{"compound": "ZrSrAs₂O₈", "space_group": "#12", "system": "under 8 GPa pressure", "method": "r2SCAN", "remark": "without LO-TO splitting", "maximum zone-center phonon frequency (no LO-TO splitting) [cm⁻¹]": 958}
{"compound": "Al₂AgNiRu", "space_group": "#107", "system": "+0.75% equibiaxial strain in (001)", "method": "v2-sregTM", "density of states within about 0.2 eV of the Fermi energy [states/eV per atom]": 0.396}
{"compound": "anatase titanium(IV) oxide", "system": "shear strain of +3% between the [100] and [001] directions", "method": "AM05", "elastic strain energy [meV/atom]": 1.167, "shear stress [GPa]": 1.145}
{"compound": "TiNi martensite", "system": "uniaxial [100] strain of -2%", "method": "HSE06", "lowest ω_opt(Γ) (< 0 if imaginary) [cm⁻¹]": 164.7}
{"compound": "Co₂RuFeZr₂Sc₂", "space_group": "#107", "system": "+1.2% equibiaxial strain in (001)", "method": "r2SCAN", "out-of-plane strain normal to (001) [%]": -0.619}
{"compound": "BaAgAl3", "space_group": "I4mm", "method": "PBEsol", "density of states within about 0.2 eV of the Fermi energy [states/eV per atom]": 0.465, "Voigt–Reuss–Hill shear modulus [GPa]": 34.66, "polycrystalline Young's modulus (Hill) [GPa]": 87.16, "C11 [GPa]": 106.6, "C12 [GPa]": 22.14, "C13 [GPa]": 48.50}
{"compound": "CaLiAl", "space_group": "P-62m", "method": "PET-OMat-S (machine-learned potential)", "remark": "doubtful: it relaxed to a cell whose proportions differ from the given one's by over 8%", "lowest ω_opt(Γ) (< 0 if imaginary) [cm⁻¹]": 45.05}
{"compound": "InCdTi₁₀", "space_group": "#12", "method": "HSE12", "computed VBM–CBM gap [eV]": 0.00}
{"compound": "ZnPdLaSi₂", "space_group": "#119", "system": "same cell size and shape as LaPdZnGe₂", "method": "optB88-vdW", "remark": "without LO-TO splitting", "maximum zone-center phonon frequency (no LO-TO splitting) [cm⁻¹]": 308}
{"compound": "SnMgCs₂Te₄", "space_group": "#121", "method": "PBEsol", "Debye temperature from elastic wave velocities [K]": 132.0}
{"compound": "AlInCu₂Ag₂Ti₂", "space_group": "#115", "method": "rVV10", "volume per atom [Å³/atom]": 16.4}
{"compound": "VCuCdO₄", "space_group": "#8", "method": "r²SCAN+D3(BJ)", "remark": "doubtful: it includes the strain energy of another functional's geometry", "formation energy from the elements [eV/atom]": -1.61}
{"compound": "InHOSe", "space_group": "#11", "method": "r²SCAN+D4", "remark": "doubtful: it includes the strain energy of another functional's geometry", "formation energy from the elements [eV/atom]": -1.09}
{"compound": "M'-YTaO4", "space_group": "P2/c", "system": "-1% biaxial strain in the (010) plane", "method": "r2SCAN", "remark": "without LO-TO splitting", "maximum zone-center phonon frequency (no LO-TO splitting) [cm⁻¹]": 825, "experiment": "unstrained YTaO4 (M' (modified monoclinic), P2/c): highest zone-centre phonon 818 cm⁻¹ (powder, Raman-active modes only, Raman spectroscopy)"}
{"compound": "β-silver aluminium oxide", "method": "DD-RSH-CAM", "computed minimum direct energy gap [eV]": 4.285}
{"compound": "Zn5Se2S2Te", "space_group": "Imm2", "method": "PET-OMAD-S+D3(BJ) (machine-learned potential)", "formation energy from the elements [eV/atom]": -0.63}